{"formula": "Sc6SbAs3Se2", "sg": "C2", "xc": "r2SCAN", "remark": "without LO-TO splitting", "ω_max(Γ) [cm^-1]": 267}
{"formula": "Pt2TaMg", "sg": "P4/mmm", "xc": "HSE06", "remark": "without LO-TO splitting", "ω_max(Γ) [cm^-1]": 292}
{"formula": "CuAg2SiTe4", "sg": "I-42m", "case": "+3% axial strain along [001] at fixed cross-section", "xc": "r2SCAN", "remark": "without LO-TO splitting", "ω_max(Γ) [cm^-1]": 311}
{"formula": "BaPdCuGa", "sg": "R3m", "case": "-3% biaxial strain in the (0001) plane", "xc": "r2SCAN", "remark": "without LO-TO splitting", "ω_max(Γ) [cm^-1]": 232}
{"formula": "strontium metavanadate", "sg": "C2/m", "xc": "PET-OMat-S (machine-learned potential)", "remark": "without LO-TO splitting", "ω_max(Γ) [cm^-1]": 958}
{"formula": "Lu2PdAg", "sg": "P4/mmm", "xc": "vdW-DF2", "remark": "without LO-TO splitting", "ω_max(Γ) [cm^-1]": 110}
{"formula": "ThLiNSe", "sg": "R-3m", "case": "strained +6.75% in shear between [11-20] and [1-100]", "xc": "PBEsol", "remark": "without LO-TO splitting", "ω_max(Γ) [cm^-1]": 558}
{"formula": "NiMoHfSi2", "sg": "I-4m2", "case": "with the lattice vectors of HfCoNiSi2", "xc": "PET-OMat-S (machine-learned potential)", "remark": "without LO-TO splitting", "ω_max(Γ) [cm^-1]": 657}
{"formula": "Al2PSb", "sg": "P3m1", "case": "under biaxial strain of +2% in the (0001) plane", "xc": "PET-OMAD-S (machine-learned potential)", "remark": "without LO-TO splitting", "ω_max(Γ) [cm^-1]": 397}
{"formula": "Al2InYN4", "sg": "I-4", "case": "+4.5% equibiaxial strain in (001), other strain components zero", "xc": "PET-OMAD-S+D3(BJ) (machine-learned potential)", "remark": "without LO-TO splitting", "ω_max(Γ) [cm^-1]": 608}
{"formula": "RuMn2C6P6", "sg": "P-31m", "xc": "HSE06", "remark": "not the ground state; without LO-TO splitting", "ω_max(Γ) [cm^-1]": 1336}
{"formula": "Cr3N", "sg": "P6322", "case": "under biaxial strain of -1.5% in the (0001) plane", "xc": "PBEsol", "remark": "without LO-TO splitting", "ω_max(Γ) [cm^-1]": 731}